## AlCl₃* + NiCl₂* → AlCl₄* + NiCl* step on the (110) surface of NiAl with mixed Al/Ni termination
RPBE//rev-vdW-DF2 results
remark: this method puts whole depositions too far uphill
ΔrE for separately adsorbed species: 0.40 eV

## reaction CH₃C(CH)O* + O* → CH₃C(C)O* + OH* on the Mo(321) surface
RPBE//rev-vdW-DF2 results
remark: not checked against measurements
ΔrE for separately adsorbed species: -0.02 eV